Simulation summary

With PBEsol, we obtain for Hf2LaNaO6 (space group I-42m) a formation energy from the elements of -3.38 eV atom⁻¹.